Computed values

Calculations on Mg3RuO5 (Pmma) with r2SCAN yield a theoretical band gap E<sub>g</sub> of 0.39 eV.

Calculations on AuRuF<sub>7</sub> (P2<sub>1</sub>2<sub>1</sub>2<sub>1</sub>) with r2SCAN+rVV10 yield a theoretical band gap E<sub>g</sub> of 0.81 eV.

With HSE06, we obtain for LiGa2AsS2 (I-4m2) a theoretical band gap E<sub>g</sub> of 2.02 eV.

With r2SCAN+U, we obtain for NaMoO2 (I41/amd) a theoretical band gap E<sub>g</sub> of 2.85 eV.

Calculations on TaFe<sub>2</sub>As<sub>3</sub> (P6<sub>3</sub>/mcm) with r2SCAN+rVV10 yield a theoretical band gap E<sub>g</sub> of 0.00 eV.

Calculations on Hg4Po3Te (P3121) with r2SCAN+rVV10 yield a theoretical band gap E<sub>g</sub> of 0.40 eV.

With r2SCAN, we obtain for Al<sub>3</sub>VO<sub>7</sub> (R3m) a theoretical band gap E<sub>g</sub> of 3.64 eV.

Calculations on K<sub>2</sub>Hg<sub>2</sub>O<sub>2</sub>(O<sub>2</sub>) (Cmmm) with GW (G0W0@r2SCAN) yield a theoretical band gap E<sub>g</sub> of 1.64 eV.

Calculations on Rh5V3O16 (Cmmm) with r2SCAN+rVV10 yield a theoretical band gap E<sub>g</sub> of 0.00 eV.

Calculations on ZnPtS2 (P42/mmc) with r2SCAN yield a theoretical band gap E<sub>g</sub> of 0.83 eV.

Calculations on suolunite (Ca2Si2O5(OH)2·H2O) (Fdd2) with HSE06 yield a theoretical band gap E<sub>g</sub> of 7.07 eV.

With r2SCAN, we obtain for LaRuSiO<sub>5</sub> (P2<sub>1</sub>/c) (spin polarisation off) a theoretical band gap E<sub>g</sub> of 0.58 eV.

With r2SCAN+rVV10, we obtain for MgWSe<sub>4</sub> (I-4) a theoretical band gap E<sub>g</sub> of 1.02 eV.

With r2SCAN, we obtain for V2RuAg (P4/nmm) (no spin) a theoretical band gap E<sub>g</sub> of 0.00 eV.

With r2SCAN+rVV10, we obtain for Zr<sub>2</sub>As<sub>2</sub>Te (Immm) a theoretical band gap E<sub>g</sub> of 0.00 eV.

Calculations on ScIBr (R3m) with HSE06 yield a theoretical band gap E<sub>g</sub> of 0.59 eV.